Calculated properties

According to r2SCAN, the (11-20) surface of Ba4SSe3 (R-3m) (4.6 Å film) has an ionization energy of 4.35 eV.